{"compound": "monoclinic PbCu(SO₄)(OH)₂", "space_group": "#11", "method": "r²SCAN+rVV10", "remark": "without LO-TO splitting", "maximum zone-center phonon frequency (no LO-TO splitting) [1/cm]": 3566}
{"compound": "AuS", "space_group": "C2/m", "method": "r²SCAN+rVV10", "1D u_rms(Au) at 0 K [Å]": 0.037, "1D u_rms(S) at 0 K [Å]": 0.049}